Computed values

DD-r2SCANH+SOC run on Sr2MoO5 (C2/m), W substituting for Mo, 1 in 4 finished: calculated largest energy gap near the Fermi level = 5.419 eV, calculated HOMO-LUMO gap = 5.419 eV
HSEsol run on Cr2Se2ClI (Pmm2), sheet, 2 layers (remark: doubtful) finished: ionization potential (IP) = 6.71 eV